Computed values

(100)-oriented cubic ZrBaO3 surface in Pm-3m by G0W0@r²SCAN, with the vacuum from r²SCAN (remark: from the mean of two faces 1.6 eV apart) -> electron affinity by G0W0 at the most stable face 0.68 eV, ionisation energy by G0W0 at the most stable face 5.82 eV
(10-14)-oriented NbTaC2 surface in R-3m by RPBE -> adsorption energy of N by RPBE 0.22 eV
(112)-oriented Ga3Cu2Hf2 surface in Cmcm by DFT (r2SCAN) -> adsorption energy of whole NH3 in r2SCAN -1.46 eV
Sc2YLaTe6 in P2_1/m by r²SCAN+rVV10 -> calculated least direct gap 0.33 eV
(110)-oriented zinc-blende MgSe surface by DFT (r2SCAN) -> surface energy 0.54 J/m²
Fe3ZrGe2 in P6/mmm by DFT (r2SCAN) -> formation energy -0.27 eV per atom
Cd2HgO3 in R-3m by G0W0 with the Wannier-Mott model (from r²SCAN) (remark: with the binding by the Wannier-Mott model) -> energy of the lowest direct exciton by G0W0 and the Bethe-Salpeter equation 1.37 eV
Cu5Na2Si4O14 in P-1 by DFT (r2SCAN) -> largest atomic moment 0.68 μB, magnetisation 0.00 T, lead of parallel spins over the best other order -14 meV per magnetic atom
RuLaSiN in P4/nmm, neutral V_N, under nitrogen-rich conditions by DFT (r2SCAN) -> formation energy 2.65 eV
OsEuNaH6 in F-43m by DFT (r2SCAN) -> elongation of the equilibrium shape 1, flatness of the equilibrium shape 1, share of the equilibrium shape on its main form of face 100 %, mean surface energy of the equilibrium shape 0.431 J/m², formation energy of a 5 nm particle -0.394 eV per atom, sphericity of the equilibrium shape 0.85
Sn2Co3 in R-3m by DFT (r2SCAN) -> bulk modulus 112 GPa
TiPt7Na16H16F64 in C2/m by DFT (r2SCAN) -> formation energy -2.21 eV per atom
K3Rb3Se2S4 in P-62m by r²SCAN+rVV10 -> shear modulus 9 GPa, Young's modulus 24 GPa
GdCd5 in Cmmm by DFT (r2SCAN) -> formation energy -0.19 eV per atom
AgCdGaTe3 in Cm by DFT (r2SCAN) -> formation energy -0.40 eV per atom
zinc-blende GaAs, Si_As by a hydrogen-like model (on r²SCAN's band mass) (remark: a hydrogen-like estimate) -> defect's acceptor level, above the valence-band top 0.03 eV, defect's deepest level, from the nearer band edge 0.03 eV
(111)-oriented ScSmO3 surface in Ibca by DFT (r2SCAN) (remark: 4f levels left out) -> ionization energy 5.67 eV
(114)-oriented GaCo4Mn3 surface in I4/mmm by DFT (r2SCAN) -> work function 4.51 eV
CaTi8Sn15O32 in Cm by r²SCANh -> volume 15.2 Å³ per atom
(02-21)-oriented Ni3Mg2P surface in R-3m, spin polarisation off by r²SCAN+rVV10 -> surface energy 1.83 J/m²
Mo2Ba3O9 in R-3c by hybrid DFT (HSE06) -> calculated least direct gap 4.40 eV, density 5.98 g/cm³, energy above competing phases 23 meV/atom
Ir3Si2 in P-3m1 by DFT (r2SCAN) -> shear modulus 115 GPa, Young's modulus 301 GPa
M-TaDyO4 by DFT (r2SCAN) (remark: 4f moments left out) -> magnetic moment 0.00 μB per atom
Cu2BaTe2 in Pnma by DFT (r2SCAN) -> density 6.67 g/cm³, energy above competing phases 28 meV/atom, cohesive energy 3.74 eV/atom